formula, space group, case, theory, a-axis lattice constant [Å], lattice parameter b [Å], c-axis lattice parameter [Å], mean dopant–neighbour distance over the 4 closest atoms [Å], per-atom volume change ΔV/V0 [%]
orthorhombic zinc silicon nitride, Pna2_1, "boron incorporated on the silicon sublattice (B_Si), 1 in every 8 substituted", DFT-PBE, 5.245, 6.277, 5.021, 1.612, -2.223